First-principles data

GFN1-xTB (tight binding) run on zinc-blende aluminum monophosphide (F-43m), -0.8% biaxial strain in the (110) plane finished: volume = 21.3 Å³ per atom
HSE06 run on C (Fd-3m) finished: calculated smallest direct gap = 6.971 eV [lab value: smallest direct gap = 7.4 eV (diamond, single crystal, 300 K, type IIa, optical)]
PBEsol run on orthorhombic platinum monosilicide (Pnma) finished: density of states within about 0.4 eV of the Fermi level = 0.251 states/eV per atom
PET-MAD-S 1.6 (machine-learned potential) run on monoclinic GaSn₂ (P2) finished: energy of formation = 0.15 eV per atom
PBEsol run on alpha-quicksilver (remark: doubtful: the cell is unstable against strain in DFT) finished: elastic constant C11 = 30.21 GPa, elastic constant C12 = 35.58 GPa, elastic constant C13 = 32.06 GPa, elastic constant C33 = 34.99 GPa, elastic constant C44 = -3.51 GPa [lab value: C11 = 36 GPa (rhombohedral, single crystal, 83 K), C12 = 28.9 GPa (rhombohedral, single crystal, 83 K, adiabatic), C13 = 30.3 GPa (rhombohedral, single crystal, 83 K, adiabatic), C33 = 50.5 GPa (rhombohedral, single crystal, 83 K), C44 = 12.9 GPa (rhombohedral, single crystal, 83 K, adiabatic)]
LDA run on α-disodium molybdate (remark: doubtful) finished: mean electron mass = 4.24 electron masses
rSCAN run on cubic IrAu (Pm-3m) finished: density of states within about 0.2 eV of the Fermi level = 0.921 states/eV per atom, spin polarisation near the Fermi level = -8.50 %, largest spin moment on one atom = 0.836 μB
PBEsol run on monoclinic KLaZrTiO₆ (P2/m) finished: calculated smallest direct gap = 2.392 eV